{"compound": "Na2SbBr5", "space_group": "C2", "method": "HSE06", "remark": "relaxed again to a volume 14% larger than its try's", "HSE06 maximum zone-center phonon frequency without the non-analytical term correction [cm⁻¹]": 188, "position of the strongest Raman peak between 150 and 450 cm⁻¹ (HSE06) [cm⁻¹]": 188}